Calculated properties

r²SCAN run on In6 Ti5 [Immm] finished: universal anisotropy index A^U = 0.58
r²SCAN run on Zr4AuC2Sb [P-6m2] finished: universal anisotropy index A^U = 0.20